First-principles data

With HISS, we obtain for Fe2Mn3Pd4 (C2/m) (remark: not the ground state) a magnetic moment of 2.28 μB/atom.

Calculations on monoclinic LiGe₂P₃ (Cm) with PBEsol+D3(BJ) (remark: doubtful: it includes the strain energy of another functional's geometry) yield an energy relative to the ordered Imm2 structure of 65.36 meV per atom.